{"compound": "orthorhombic PtCo₂Si₆", "space_group": "Immm, #71", "system": "(0 0 1) surface, 11.5 Å slab", "method": "PBE", "avg. NN distance r_NN [Å]": 2.313, "slab thickness d between the centres of the outermost atoms [Å]": 9.638, "min. internuclear distance [Å]": 2.256}
{"compound": "tetragonal GeSiO₄", "space_group": "I-4, #82", "system": "neutral missing germanium atom (VGe), vs. pure elements, 30 atoms/cell", "method": "PBEsol", "formation energy [eV]": 9.24}